amorphous phase of In2O3, one He atom, lowest-energy site in one cell, centered 2.28 Å from the nearest atom of the pristine glass, shortest contact He–In 2.36 Å by PBE0-D3(BJ) on r2SCAN+rVV10 geometries (remark: not checked against measurements; a learned potential made the glass) → energy of solution from the gas phase (negative if energetically favourable) 0.45 eV
gaseous Cr(CO)5(PF3), name: pentacarbonyl(trifluorophosphine)chromium by G0W0@ωB97X-D3(BJ)//ωB97X-D3(BJ) (remark: not checked against measurements) → ionisation energy of occupied level 19, counted from the highest, degenerate levels grouped 39.9 eV
baddeleyite (zirconium dioxide), C interstitial (C_i), N↑ − N↓ equivalent to 0 μB at q = +2 and 1 μB at q = +1 by r²SCAN (remark: one charge is never the lowest (negative U); from an extrapolated curve; such barriers missed their lab check, and real ones can be far lower) → ΔEb for electron capture, q = +2 (classical, from potential energy curves along the configuration coordinate) 0.02 eV
amorphous Ga-Zn mixed oxide with a molar Ga-to-Zn ratio of 5:1, O atom (bonded to 2 Ga and 1 Zn; 2.88 Å from the defect) at an O vacancy with two H 2.7 and 4.2 Å away (charge +2; as one H on metal and a hydroxyl; the missing O was bonded to 3 Ga; the metals nearest to the vacant site are Ga at 2.0 Å, Ga at 2.1 Å, Ga at 2.4 Å, Ga at 2.8 Å and Ga at 3.4 Å) by LAK on r2SCAN geometries (remark: such values missed their lab check; a learned potential made the glass; the sign means little, as η is near 1) → ¹⁷O NMR quadrupolar coupling parameter C_Q -4.27 MHz
Si-terminated NbSi2(10-12) with 5.2 I per nm² preadsorbed plus a further adsorbed I atom, lateral cell area: 1.53 nm² by rev-vdW-DF2 (remark: this method missed its lab check on clean surfaces) → Ead (negative = bound) -2.54 eV, ΔE_ads relative to the clean surface (positive = weaker adsorption) 0.27 eV
one Cs atom on a free-standing GaS monolayer missing one S atom from its upper face by HSE06+rVV10 on r2SCAN+rVV10 geometries (remark: not checked against measurements) → ΔE‡ for downward passage through the sheet, relative to the landing site on the upper face 5.18 eV, through-layer migration barrier for an atom landing on the lower face, relative to its landing site 5.16 eV
a-InGaZnO (In:Ga:Zn = 1:3:2), Ga atom (bonded to 4 O; to 5 O without the defect; 2.28 Å from the defect) at an O vacancy holding two H (charge +2; as one H on metal and a hydroxyl; the missing O was bonded to 2 Ga and 2 Zn; nearest metals Zn at 1.5 Å, Ga at 1.9 Å, Zn at 2.2 Å, Ga at 2.3 Å and Ga at 3.3 Å) by r²SCAN (remark: such values missed their lab check; a learned potential made the glass) → quadrupole interaction constant C_Q of the ⁷¹Ga nucleus 22.3 MHz, EFG asymmetry parameter η 0.72
clean β-Ga2O3(010) surface, C atom (bonded to H, O and 2 C) of intact adsorbed iPrOH, coverage 0.73 × 10¹⁴ cm⁻² by r2SCAN ΔSCF on r2SCAN+rVV10 geometries (remark: not checked against measurements; the surface is metastable, as it has a lower form) → C 1s core-level shift (CLS) vs. C bonded to H, O and 2 C in gas-phase iPrOH 0.39 eV, initial-state part of the C 1s shift (relative to C bonded to H, O and 2 C in gaseous iPrOH) 1.56 eV, final-state (screening) part of the C 1s shift (relative to C bonded to H, O and 2 C in gaseous iPrOH) -1.17 eV
Ca-doped antipolar orthorhombic Pbca HfO2 with 6.25% Ca on the cation sites and 3.12% charge-compensating O vacancies on the O sites, coherent with the (111) plane of the polar phase at +2% biaxial strain, in its own most stable orientation, one SQS supercell (Hf30Ca2O62) by r2SCAN+rVV10 (remark: not checked against measurements) → shortest cell edge in the pseudocubic setting 5.046 angstrom, intermediate pseudocubic lattice constant 5.124 angstrom, largest of the three pseudocubic cell lengths 5.278 angstrom
wurtzite gallium nitride (#186), Al-Mg pair (Al_Ga–Mg_Ga), charge -1, atom: N with 1 Al at 1.85 Å, 2 Ga at 1.91 to 1.92 Å and 1 Mg at 2.04 Å, 1.9 Å from the defect by PBEsol ΔSCF on r2SCAN geometries (remark: such values missed their lab check) → N 1s binding energy shift with respect to the pristine bulk -1.13 eV
sapphire (aluminum oxide), Ca-Zn pair (Ca_Al–Zn_Al), charge -1, spin 1/2, about C1 symmetry, nucleus: Zn with 5 O at 1.90 to 2.25 Å, part of the defect, 2.33 Å from the atom with the most spin by PBEsol on HSE06 geometries → eQV_zz/h (⁶⁷Zn) 19.1 MHz, spin density integrated over the atom's Voronoi cell 0.040 electrons
clean MgO(100), F atom (bonded to Cl) of intact adsorbed ClF3, coverage 0.71 × 10¹⁴ cm⁻² by r2SCAN ΔSCF on r2SCAN+rVV10 geometries (remark: not checked against measurements; at best metastable, as a reacted form is lower; less sure, as electrons probably drifted into a level that the hole pulls down) → F 1s XPS chemical shift with respect to the F atom of gas-phase ClF3 that is bound to Cl and lies 1.61 Å from its non-hydrogen neighbour -6.35 eV, final-state (screening) part of the F 1s shift (relative to F bonded to Cl in gaseous ClF3, 1.61 Å from its heavy neighbour) -2.40 eV
H2 on (211)-oriented iridium with a preadsorbed MeCp density of 2.2 × 10¹⁴ cm⁻², lateral cell area: 1.82 nm² by RPBE//rev-vdW-DF2 (remark: the same calculation in rev-vdW-DF2 missed its lab check on clean surfaces; it may split as it lands) → Ead (negative = bound) 0.01 eV
diffusion of the pair of substitutional Si and a vacancy on Ni sites along the Σ5 (310)[001] symmetric tilt grain boundary in CsCl-type NiAl by r²SCAN (remark: not checked against measurements; a path might leave an antisite behind; the defect's lowest form includes an antisite, and might come apart; a lower path may exist) → migration barrier along the easiest direction, referenced to bulk -1.51 eV, migration barrier in the easiest direction minus the bulk's, plus the segregation energy -3.07 eV
a 5-atom Sn cluster on monolayer 1T-HfS2, lowest form found, unreacted with the surface by GGA-PBEsol (remark: the same calculation in r2SCAN+rVV10 missed its lab check) → binding energy per atom relative to isolated adatoms (positive = bound) 0.20 eV, energy required to detach a single atom from the cluster onto the bare surface as an isolated adatom 0.09 eV, fragmentation energy into adsorbed clusters of 3 and 2 atoms 1.17 eV
amorphous Si3N4 with 4.3 × 10¹⁴ F/cm² and 4.3 × 10¹⁴ NH/cm², etch step (*N)SiF3 + CH3F(g) → *N(CH3) + SiF4(g) (CH3F breaking the last Si-N back bond; once the site has reacted with 2 HF), initial coordination shell of the reacting Si: 3 F at 1.57, 1.58 and 1.58 Å plus 1 N at 1.67 Å, scissile bond 1.67 Å, supercell area 1.16 nm² by rev-vdW-DF2//r2SCAN+rVV10 (remark: r2SCAN+rVV10 missed its lab check on barriers; its edge-sharing tetrahedra may be unusually reactive; one patch of a glass that a learned potential made; one site of one small amorphous model; the surface is metastable, as it has a lower form) → E(TS) − E(adsorbed reactants) 2.58 eV, saddle-point energy relative to the separated-reactant asymptote 2.17 eV, reverse activation energy relative to the adsorbed products 3.11 eV